First-principles data

* SiMoO$_{5}$ (Amm2, No. 38): PBEsol calculated band-gap energy 0.00 eV